Calculated properties

1. hexagonal Sn₂Ga₃FeY₃ (P6̄2m): r²SCAN magnitude of the Fe spin magnetic moment with spin-orbit coupling 2.19 μ_B
2. triclinic ReLi₄O₅ (P1̄): r²SCAN magnitude of the Re spin magnetic moment with spin-orbit coupling 0.39 μ_B, spin contribution to the total magnetic moment with SOC 0.96 μB per formula unit
3. Ni5Ir (P4/mmm): r²SCAN magnitude of the Ni spin magnetic moment with spin-orbit coupling 0.80 μ_B, magnitude of the Ir spin magnetic moment with spin-orbit coupling 0.59 μ_B, spin contribution to the total magnetic moment with SOC 4.28 μB per formula unit
4. NiPt12Cu6 (R-3): r²SCAN magnitude of the Ni spin magnetic moment with spin-orbit coupling 0.63 μ_B, spin contribution to the total magnetic moment with SOC 0.86 μB per formula unit